According to r2SCAN+rVV10 with HSE06 band edges, I-42d CuInTe2(110) on R-3m RbPrSe2(10-14) (remark: 4f levels left out) has an Ev(film) - Ev(substrate) of 1.24 eV and an Ec(film) - Ec(substrate) of -0.44 eV.